Simulation summary

We ran SevenNet-0 (machine-learned potential) on Na$_{2}$HOBr in No. 11 and found that its formation energy from the elements is -1.50 eV atom⁻¹.
When NiPdAgIn in Pmmm is calculated with HSE06, the density of states N(E) averaged over approximately E$_{F}$ ± 0.2 eV is 0.199 states/eV per atom.
When La$_{2}$InCd in No. 123 is calculated with HSE06, the bulk modulus B$_{0}$ is 48 GPa.
When ordered HgS$_{0.5}$Se$_{0.5}$ in No. 31 is calculated with PBEsol, the volume is 27.0 A^3/atom.
When CaTlSbBr$_{2}$Cl$_{4}$ in No. 5 is calculated with HSE06, the calculated band gap is 3.65 eV.
When SrGaInS4 in P4/nbm is calculated with r2SCAN, the volume is 24.9 A^3/atom.
We ran r2SCAN+rVV10 on MoCo$_{2}$ in No. 63 and found that its density of states N(E) averaged over approximately E$_{F}$ ± 0.2 eV is 1.007 states/eV per atom.
When Ca$_{3}$SiO in No. 74 is calculated with PBEsol+D3(BJ) (remark: doubtful: it includes the strain energy of another functional's geometry), the formation energy from the elements is -1.72 eV atom⁻¹.
We ran AM05 on MgZr3Au2NiAl2 in Amm2 and found that its density of states N(E) averaged over approximately E$_{F}$ ± 0.2 eV is 0.651 states/eV per atom.
When FeCoPt$_{2}$Ni$_{4}$ in No. 21 is calculated with PBEsol, the density of states N(E) averaged over approximately E$_{F}$ ± 0.4 eV is 1.184 states/eV per atom, the spin polarisation of the electronic states near the Fermi level is -45.94 %, the VRH shear modulus G is 101.9 GPa, the modulus of elasticity (Hill average) is 267.3 GPa, the highest Gamma-point phonon wavenumber of the calculated cell is 276.1 cm^-1 and the highest spin moment of any atom is 2.915 μB.
We ran PBEsol on CuAl in No. 191 and found that its formation energy from the elements is -0.15 eV atom⁻¹. When CuAl (η2, C2/m) is measured, the formation enthalpy is -39.9 kJ/mol.
We ran PBEsol on dimanganese arsenide (Mn$_{2}$As) in No. 129 ([100] axis strained uniaxially by +3%) and found that its magnetization M is 1.62 μB/atom.
When YRu$_{2}$Cu$_{2}$C in No. 123 is calculated with HSE06, the calculated band gap is 0.00 eV.
When Pt$_{5}$PdGe$_{2}$Si in No. 38 is calculated with PBEsol, the Θ$_{D}$ (elastic) is 247.4 K.
We ran r2SCAN+D3(BJ) on NbWS$_{3}$Se in No. 156 and found that its formation energy from the elements is -1.03 eV atom⁻¹.
We ran HSE06 on Nb$_{3}$Si$_{2}$ in No. 127 and found that its formation energy from the elements is -0.78 eV atom⁻¹.
We ran PBEsol on MgCuO2 in P4/mmm and found that its elastic modulus C$_{44}$ is -7.17 GPa.
When NiBi$_{2}$ in No. 12 (under an applied pressure of 1.5 GPa) is calculated with HSEsol, the density of states N(E) averaged over approximately E$_{F}$ ± 0.2 eV is 0.352 states/eV per atom.
When ordered YClI$_{1.5}$Br$_{0.5}$ in No. 1 is calculated with PET-OMat-S+D3(BJ) (machine-learned potential), the formation energy from the elements is -2.10 eV atom⁻¹.
When SrPtCu in No. 187 (fixed SrPtZn cell) is calculated with r2SCAN, the product of resistivity and electron mean free path in the ab plane is 13.60 10⁻¹⁶ Ω m² and the ρλ along the c-axis is 42.28 10⁻¹⁶ Ω m².
We ran r2SCAN+D3(BJ)-ATM on ordered In$_{0.25}$Al$_{0.75}$P$_{0.25}$As$_{0.75}$ in No. 25 ([010] axis strained uniaxially by -2%) (remark: without LO-TO splitting) and found that its top zone-centre optical mode is 432 cm^-1.
When ordered Na$_{1.75}$Li$_{0.25}$Te in No. 215 is calculated with PET-OMat-S (machine-learned potential), the formation energy from the elements is -0.94 eV atom⁻¹.
When TlPbTeCl in R3m is calculated with PET-OMAD-S (machine-learned potential), the VRH shear modulus G is 9.39 GPa, the modulus of elasticity (Hill average) is 25.31 GPa, the elastic modulus C$_{11}$ is 39.77 GPa, the elastic modulus C$_{12}$ is 22.34 GPa, the elastic modulus C$_{13}$ is 21.65 GPa and the elastic modulus C$_{33}$ is 39.10 GPa.
We ran PBEsol on W$_{3}$Ga in No. 223 and found that its volume is 15.2 A^3/atom.
When Hf$_{2}$MnN in No. 63 is calculated with PBEsol+DMFT, the largest long-lived d-shell local moment in the paramagnetic state is 3.296 μB and the maximum equal-time d-shell moment is 3.509 μB.
When Lu$_{2}$OSeF$_{2}$ in No. 166 (fixed La$_{2}$OSeF$_{2}$ cell) is calculated with HSE06, the calculated lowest direct bandgap is 2.609 eV.
We ran BEEF-vdW on Ti$_{4}$Pd$_{3}$PtGe$_{4}$ in No. 215 and found that its formation energy from the elements is -0.58 eV atom⁻¹.
When Li2MgHgF6 in R3 (+2% uniaxial strain along [0001]) is calculated with PBEsol (remark: without LO-TO splitting), the top zone-centre optical mode is 436 cm^-1.
When Cd$_{4}$Hg$_{2}$STe$_{5}$ in No. 156 (biaxially strained by -2% in the (0001) plane) is calculated with Stillinger-Weber (force field), the wavenumber of the lowest-lying optical phonon at the Brillouin zone centre (negative if imaginary) is 23.31 cm^-1.
When Mg$_{6}$CdO$_{7}$ in No. 139 is calculated with SevenNet-0 (machine-learned potential), the volume is 10.4 A^3/atom.
When CoAlSi in No. 11 is calculated with PBEsol, the wavenumber of the lowest-lying optical phonon at the Brillouin zone centre (negative if imaginary) is 181.3 cm^-1.
We ran PBEsol on Mg$_{2}$AgInSe$_{4}$ in No. 121 (biaxially strained by -1.5% in the (100) plane) (remark: without LO-TO splitting) and found that its top zone-centre optical mode is 284 cm^-1.